DFT results

[HSE03] MgHg4Te5 (space group Cm), neutral Vac_{Te} center (site 2 of 5), supercell size: 30 atoms: computed widest gap near the Fermi level = 0.968 eV, computed gap between filled and empty levels = 0.968 eV